BaBeCaSb2 (#36), at 2 GPa
functional: r²SCAN
remark: without LO-TO splitting
ω_max(Γ): 377 cm^-1